Calculations on Y<sub>2</sub>S<sub>2</sub>Se [Immm] (+4.5% shear deformation between [010] and [100]) with r²SCAN yield a wavenumber of the lowest-lying optical phonon at the Brillouin zone centre (negative if imaginary) of 65.37 cm^-1.
Calculations on ZrNbSn [I4/mmm] (+3% biaxial strain in the (110) plane, other dimensions held) with r²SCAN (remark: without LO-TO splitting) yield a highest-frequency Γ mode without LO–TO splitting of 221 cm^-1.
With LAK, we obtain for WRu<sub>2</sub>Zn [Fm-3m] (under 5 GPa) a mean atomic volume of 14.2 Å³ per atom.
With r²SCAN, we obtain for Zr<sub>2</sub>ZnN [R-3m] a theoretical density of 6.760 g/cc, a mean nearest-neighbour distance of 2.428 angstrom, a unit-cell edge length a of 3.279 angstrom, a cell length c of 20.72 angstrom and an average nearest-neighbor distance at the 3-coordinate Zr site of 2.269 angstrom.
With r²SCAN, we obtain for Cs<sub>3</sub>KS<sub>2</sub> [P-4m2] a static dielectric constant ε<sub>0</sub> of 7.2.
Calculations on TiAg [Pmma] with optB86b-vdW yield a magnetic moment of 0.55 μB per atom.
With RS-DDH, we obtain for K<sub>3</sub>VS<sub>2</sub>Se<sub>2</sub> [Cmm2] a theoretical minimum direct energy gap of 5.047 eV.
With r2SCAN+D3(BJ), we obtain for VClBr<sub>3</sub> [Pmn2<sub>1</sub>] (under 4 GPa) a mean atomic volume of 25.9 Å³ per atom.
Calculations on BeZn<sub>3</sub>S<sub>2</sub>Se<sub>2</sub> [Amm2] with PBEsol+D3(BJ) yield a theoretical VBM–CBM gap of 1.93 eV.
With PBEsol, we obtain for Ta5NbC3 [P3m1] a bulk modulus B<sub>0</sub> of 266 GPa.
Calculations on Ga<sub>2</sub>Te<sub>3</sub> [Imm2] with r²SCAN yield a theoretical density of 5.381 g/cc, a mean nearest-neighbour distance of 2.600 angstrom, a unit-cell edge length a of 4.184 angstrom, a unit-cell parameter b of 12.64 angstrom, a cell length c of 6.096 angstrom and a d<sub>avg</sub> (Te site to first-shell neighbours) of 2.646 angstrom. Experiment gives Ga2Te3 (α, F-43m) a density of 5.57 g/cm³ (300 K).
With PBEsol, we obtain for LaCaSi<sub>4</sub> [I-4m2] a ρ(300 K) of 31.0 μΩ·cm.
With HSE06, we obtain for TiRuGe [P-62m] a theoretical VBM–CBM gap of 0.00 eV.
With PBEsol, we obtain for LaTe<sub>2</sub> [C2/m] (uniaxially strained by +1.5% along [100], zero transverse strain) a wavenumber of the lowest-lying optical phonon at the Brillouin zone centre (negative if imaginary) of 39.67 cm^-1.
Calculations on Ba<sub>3</sub>In<sub>2</sub>O<sub>6</sub> [I4/mmm] (-1% isotropic strain within the (110) plane) with r²SCAN (remark: without LO-TO splitting) yield a highest-frequency Γ mode without LO–TO splitting of 581 cm^-1.
Calculations on Ta<sub>6</sub>O [C2/m] (-1.2% isotropic strain within the (001) plane) with PBEsol (remark: without LO-TO splitting) yield a highest-frequency Γ mode without LO–TO splitting of 657 cm^-1.
With QSGW, we obtain for LiGaS2 [I-42d] a theoretical minimum direct energy gap of 5.372 eV. In the lab, LiGaS2 (Pna21) shows a band gap of 4.15 eV.
Calculations on Zr<sub>5</sub>Hg [P4/mmm] with HSE06 yield a wavenumber of the lowest-lying optical phonon at the Brillouin zone centre (negative if imaginary) of 65.18 cm^-1.
With LDA, we obtain for NiAg<sub>4</sub>Sn [C2/m] an electronic DOS in a window of about ±0.2 eV centered on the Fermi energy of 0.393 states/eV per atom.
Calculations on HfPt<sub>2</sub> [Cmcm] with SevenNet-0 (machine-learned potential) yield an E<sub>f</sub> of -1.12 eV per atom.
With r²SCAN, we obtain for Zr<sub>2</sub>Ru<sub>3</sub>In [P4/mmm] (at the lattice parameters of Ta<sub>2</sub>Ru<sub>3</sub>In) a ρ<sub>ph</sub>(300 K) in the ab plane of 6.995 μΩ·cm, a c-axis resistivity due to electron-phonon scattering at room temperature of 7.463 μΩ·cm, an EPC constant λ of 0.170 and a mean free path of electrons at room temperature of 23.40 nm.
Calculations on L10 VIr [P4/mmm] with r²SCAN (remark: without LO-TO splitting) yield a highest-frequency Γ mode without LO–TO splitting of 246 cm^-1.
With HISS, we obtain for Nb3Fe [Fm-3m] (remark: doubtful: a missing or small moment may come from starting with too little spin, or none) an electronic DOS in a window of about ±0.2 eV centered on the Fermi energy of 0.751 states/eV per atom and an average Fermi velocity of 4.384 10⁵ m/s.
Calculations on Nb<sub>2</sub>TaMo<sub>3</sub> [P4mm] with HSE06 yield a bulk modulus B<sub>0</sub> of 234 GPa.